## SiO2/Si3N4, Si dangling bond (backed by two N and one O) with added Cl (charge 0; 0.1 Å into the amorphous SiO2 from the interface; nearest its centre are Cl at 1.0 Å, Si at 1.0 Å and N at 2.2 Å) in a stack
PBEsol on HSE06 geometries results
remark: atoms' shifts narrowly missed their lab check; one small model of the interface
initial-state O 1s XPS shift produced by the defect at a single atomic site 3.1 Å from its center: -0.07 eV
initial-state Si 2p XPS shift produced by the defect at a single atomic site 3.2 Å from its center: 0.02 eV
initial-state O 1s XPS shift produced by the defect at a single atomic site 3.3 Å from its center: -0.04 eV
initial-state Si 2p XPS shift produced by the defect at a single atomic site 3.4 Å from its center: 0.21 eV
initial-state Si 2p XPS shift produced by the defect at a single atomic site 3.5 Å from its center: -0.07 eV
initial-state O 1s XPS shift produced by the defect at a single atomic site 3.6 Å from its center: -0.12 eV

## wurtzite ZnO [No. 186], zinc vacancy paired with a lithium dopant on a zinc site, most stable geometry for each charge state
HSE06 results
remark: the pair may not be bound; not checked against measurements
lowest diagonal component of the elastic dipole tensor in its principal axes, for charge state -3 and a Fermi level at the valence band edge (positive if it swells the crystal): 0.7 eV
elastic dipole P_mid (intermediate eigenvalue, positive for outward expansion of the crystal), charge -3, EF = VBM: 1.6 eV
highest principal component of the elastic dipole tensor, P_max (charge state -3, Fermi level at the valence band maximum, positive for expansion of the host): 2.0 eV

## bare Si(100) in the p(2×2) buckled-dimer reconstruction, N atom (in C8H24N4Ta; bonded to 2 C and Ta, and to Si of the surface) of reacted Ta(NMe2)5 (split into C6H18N3Ta (on Si) and 2 × C2H6N (on Si)), 0.85 nm⁻² coverage
r2SCAN on r2SCAN+rVV10 geometries results
remark: other products may be lower
Bader charge on N in the ground state: -1.49 e
Q_Bader of N (final state, incl. core-hole charge): -1.31 e
core-hole-induced increase in the adsorbate's Bader electron count (overestimates CT): 0.22

## clean (001) surface of C54-type TiSi2, reaction EtOH → OEt* + H* (by O-H scission; EtOH = ethanol), 1.57 nm² periodic slab, gas held at 10 Pa
transition-state theory on optB88-vdW//r2SCAN+rVV10 results
remark: r2SCAN+rVV10 missed its lab check on sticking probabilities; the slab has a lower form
Ea(from adsorbed state, 250 °C) in the Arrhenius rate law: 0.34 eV
log10 of the first-order rate constant for reaction of the adsorbed species, in s⁻¹, at 250 °C: 9.7
lg of the reactive collision probability at the surface at 250 °C: 0.0

## free-standing 1H-WS2 monolayer with one top-face S monovacancy and a single C atom on the sheet, where it lands from above
HSE06-D3(BJ) on r2SCAN+rVV10 geometries results
calculated E_LUMO − E_HOMO at Γ (80 sheet atoms per periodic cell): 1.40 eV

## ZrO2:(In,Ta) in the polar Pca2₁ phase, on 12.5% and 12.5% of cation sites respectively, unstressed, disorder represented by a single Zr24In4Ta4O64 quasirandom cell
r2SCAN+rVV10 results
crystallographic density: 6.770 g/cm3
ω_eff of the polar phonons: 300 cm^-1

## amorphous phase of InGaZnO4 (270 K/ps quench), O atom (bonded to 2 In and 1 Ga at 1.89 to 2.19 Å), pristine, quenched model 4
HSE06 on r2SCAN geometries results
remark: such values missed their lab check; a learned potential made the glass
electric quadrupole coupling constant C_Q of the O-17 nucleus: 5.10 MHz

## CpH adsorbed on bare NiSi(010), in the setting Pnma, whose b is the shortest axis, adsorbed as the whole molecule, 0.89 per square nanometre
rev-vdW-DF2 results
remark: not checked against measurements; the thin slab distorts; the surface is metastable, as it has a lower form
binding energy to the surface (negative if bound): -2.31 eV

## Rh(CH2CHCH2)2 adsorbed on Rh(111)
rev-vdW-DF2 results
remark: this method missed its lab check
formation energy relative to Rh(s), CH4(g) and H2(g): 4.95 eV

## gaseous Zn(O2CH), name: (formato)zinc
CCSD(T)//ωB97X-D3(BJ) results
remark: not checked against measurements
vertical IE: 8.46 eV
adiabatic ionisation energy: 8.21 eV
vertical electron affinity: 1.51 eV
adiabatic electron affinity (AEA) for forming the rearranged anion: 1.91 eV
vertical photodetachment energy of the anion in its rearranged form: 2.73 eV

## CH3C(C)CH2 on Al-terminated Al3Ta(110)
optB88-vdW//rev-vdW-DF2 results
remark: the same calculation in rev-vdW-DF2 missed its lab check
ΔEf [CH4(g)/H2(g) reference]: 3.97 eV

## amorphous Ga-Zn-O with Ga:Zn = 5:1, O atom (of a hydroxyl; neighbours Ga at 1.96 Å (which has 5 O), Ga at 1.98 Å (5 O); H at 0.969 Å; 0.97 Å from the defect) at interstitial H (charge -1; as a hydroxyl; nearest metals Ga at 2.3 Å, Ga at 2.4 Å, Ga at 2.4 Å, Ga at 2.9 Å and Ga at 3.0 Å)
HSE06 on r2SCAN geometries results
remark: such values missed their lab check; a learned potential made the glass; metals trap two of the electrons, and in HSE06 such forms are almost never as stable as charge +1; the sign means little, as η is near 1
electric quadrupole coupling constant C_Q of the O-17 nucleus: 6.50 MHz
quadrupolar asymmetry: 0.91